[PBEsol at r2SCAN's lattice] alpha-SnO (space group P4/nmm), K on Sn's site next to interstitial H, charge 0, C1 but nearly Cs symmetry (remark: the structure may be metastable in r2SCAN): bond length r(H–O) in the defect centre = 0.998 Å